DFT results

RbSnBr3 (Pnma) | r2SCAN+rVV10 | formation energy: -1.3 eV/atom
Co<sub>2</sub>H (Pn-3m) | r²SCAN | formation energy: 0.2 eV/atom